[r2SCAN meta-GGA] cubic GdPb3 intermetallic in Pm-3m: compression modulus = 54 GPa
[r2SCAN meta-GGA] La3SiCl3 in I4132: compression modulus = 32 GPa
[r2SCAN meta-GGA] monoclinic Sr3P3N7 in P2/c: compression modulus = 104 GPa
[r2SCAN meta-GGA] Al31HfO48 in R3: compression modulus = 252 GPa
[r²SCAN+rVV10] monoclinic Sn4SbSe7 in Cm: compression modulus = 34 GPa
[r²SCAN+rVV10] triclinic scandium niobium oxide Sc11Nb3O24 in P1: compression modulus = 185 GPa
[r2SCAN meta-GGA] tetragonal Pt8In intermetallic in I4/mmm: compression modulus = 249 GPa
[r²SCAN+U] orthorhombic SrFe2O9P2 in Pnma: compression modulus = 91 GPa